DFT results

Within r2SCAN meta-GGA, PbLa2O4 (Fd-3m) is found to have an electron effective mass of 1.13 m_e.
orthorhombic Ag2MgSiS4 (Pmn2_1) was studied in r2SCAN meta-GGA, where its electron effective mass equals 0.25 m_e.
monoclinic Au2MgSiS3Se (Cm) was studied in PBEsol+D3(BJ), where its electron effective mass equals 0.44 m_e.
Within DFT (PBEsol), wurtzite CdSe (P63mc) (+2.25% shear strain between [11-20] and [0001]) is found to have an electron effective mass of 0.05 m_e. Experiment gives unstrained CdSe (wurtzite, P63mc) an electron mass of 0.13 m_e (300 K).